crystal; space group; case; functional; result
BiMn7O12; Cm; neutral O vacancy (site 4 of 8), 40-atom cell; GGA-PBEsol; "density of states within about 0.4 eV of the Fermi level 0.410 states/eV per atom; spin polarisation near the Fermi level -7.77 %; net spin moment of the cell 55.41 μB; largest spin moment on one atom 3.754 μB"
MgPd2Ga; #225; -; WC; density of states within about 0.4 eV of the Fermi level 0.399 states/eV per atom
SrCa2Zn2; #12; -; vdW-DF2; density of states within about 0.4 eV of the Fermi level 0.870 states/eV per atom
cubic Laves phase TiCo2; -; calcium substitutional on titanium, 1 in 8; r²SCAN; density of states within about 0.4 eV of the Fermi level 1.293 states/eV per atom